orthorhombic Na5YO4 (Pbca) by r2SCAN+rVV10 → B0 53 GPa
tetragonal silver indium telluride (I-42d) by r2SCAN+rVV10 → B0 45 GPa; vs experimental value: bulk modulus 29.6 GPa (chalcopyrite)